DFT results

V_O with added S near the a-HfO2/a-In2O3 interface, 2.0 Å into the amorphous HfO2 from interface 1 by HISS (remark: one site in one model; a metastable level in HSE06; the same calculation in HSE06 missed its lab check) -> (+1/0) charge transition level above the a-In2O3 VBM 2.06 eV